At the DFT (PBE) level, K2FCl [Pma2] (remark: doubtful) shows a m_h* (harmonic average over directions) of 5.638 m_e.

At the DFT (r2SCAN) level, orthorhombic InGa₅Al₂P₆Sb₂ [Fmm2] shows a m_h* (harmonic average over directions) of 0.218 m_e and a mixing enthalpy with respect to Pmm2 Ga₃AlP₃Sb and Pmm2 In₃AlP₃Sb of 1.926 meV per atom.

At the r2SCAN+rVV10 level, tetragonal Cs₂SnCl₆ [I4/mmm] (remark: doubtful) shows a m_h* (harmonic average over directions) of 1.758 m_e.

At the r2SCAN+D3(BJ) level, alpha-ZrNI shows a m_h* (harmonic average over directions) of 0.406 m_e.

According to DFT (PBE), trigonal MgBe₃O₄ [P3m1] (remark: doubtful) has a m_h* (harmonic average over directions) of 1.708 m_e.

According to PBE+D3, Cd3HgZn2Te6 [P1] has a m_h* (harmonic average over directions) of 0.127 m_e.

At the optB88-vdW level, an atomically thin sheet of monoclinic WMoS₂Se₂ [Cm] (2 layers) shows a m_h* (harmonic average over directions) of 1.173 m_e.

According to PBE+D3(BJ), an atomically thin sheet of rhombohedral In₂SeS [R3m] (2 layers) (remark: doubtful) has a m_h* (harmonic average over directions) of 3.116 m_e.

At the DFT (PBE) level, trigonal Sc₅AlN₆ [P31m] shows a m_h* (harmonic average over directions) of 0.382 m_e, a Hill shear modulus of 68.74 GPa, a Hill-averaged Young's modulus of 180.4 GPa, a highest zone-center phonon frequency of the computed cell of 647.4 cm-1, a Poisson's ratio (Voigt–Reuss–Hill average) of 0.312 and a polycrystalline longitudinal sound velocity of 8.401 km s⁻¹.

According to DFT-LDA, a sheet of WMoTe4 [Pmma] (3 layers) (remark: doubtful) has a m_h* (harmonic average over directions) of 0.546 m_e.

According to DFT (PBEsol), Hf4Sn2SiGeO16 [Pmmm] has a m_h* (harmonic average over directions) of 1.703 m_e.

According to DFT (r2SCAN), tetragonal NaLiPtH₄ [I4̄m2] (remark: doubtful) has a m_h* (harmonic average over directions) of 1.865 m_e.

At the DFT (PBE) level, triclinic NaLiCuW₂O₈ [P1] (remark: doubtful) shows a m_h* (harmonic average over directions) of 1.594 m_e and a mixing enthalpy with respect to P1̄ Li₂CuW₂O₈ and P1̄ Na₂CuW₂O₈ of 7.833 meV per atom.

At the r2SCAN+rVV10 level, trigonal Sn₄SeS₇ [P3m1] shows a m_h* (harmonic average over directions) of 1.504 m_e and a mixing enthalpy with respect to P3̄m1 SnS₂ and P3̄m1 SnSe₂ of 3.275 meV per atom.

At the optB88-vdW level, orthorhombic ZrGeHf₄O₁₂ [I222] (remark: doubtful) shows a m_h* (harmonic average over directions) of 2.724 m_e.

According to DFT (PBE), triclinic Zn₄SiGe₃N₈ [P1] has a m_h* (harmonic average over directions) of 1.171 m_e, a Hill shear modulus of 77.52 GPa, a Hill-averaged Young's modulus of 199.1 GPa, a highest zone-center phonon frequency of the computed cell of 807.1 cm-1, a mixing enthalpy with respect to P21/c ZnGeN₂ and P21/c ZnSiN₂ of 3.727 meV per atom and a Poisson's ratio (Voigt–Reuss–Hill average) of 0.284.

According to DFT (PBE), rhombohedral ScInO₃ [R32] (remark: doubtful) has a m_h* (harmonic average over directions) of 1.465 m_e.

At the DFT-LDA level, tetragonal Al₄AsP₃O₁₆ [I4̄] (remark: doubtful) shows a m_h* (harmonic average over directions) of 5.069 m_e.

According to DFT (PBE), cubic Cs₂MnH₆ [Fm3̄m] has a m_h* (harmonic average over directions) of 2.130 m_e, a Hill shear modulus of 5.59 GPa, a Hill-averaged Young's modulus of 14.40 GPa, an elastic constant C11 of 19.53 GPa, an elastic constant C12 of 7.15 GPa and an elastic constant C44 of 5.23 GPa.

At the DFT (PBE) level, triclinic Y₂TaNbO₈ [P1̄] shows a m_h* (harmonic average over directions) of 3.944 m_e.

According to DFT (r2SCAN), rhombohedral In₃AlO₆ [R3] (remark: doubtful) has a m_h* (harmonic average over directions) of 2.581 m_e.

At the DFT (PBEsol) level, monoclinic In₂GaAl₃Sb₅As [Cm] (remark: doubtful: the gap is so narrow that the bands may be inverted) shows a m_h* (harmonic average over directions) of 0.073 m_e.

At the DFT (PBE) level, rhombohedral KRbSn₂O₃ [R3̄m] shows a m_h* (harmonic average over directions) of 0.247 m_e, a Hill shear modulus of 19.17 GPa, a Hill-averaged Young's modulus of 45.33 GPa, an elastic constant C11 of 72.53 GPa, an elastic constant C12 of 20.25 GPa and an elastic constant C13 of 4.16 GPa.

At the PBE+D3(BJ) level, orthorhombic WMoSe₄ [Pmma] shows a m_h* (harmonic average over directions) of 0.905 m_e.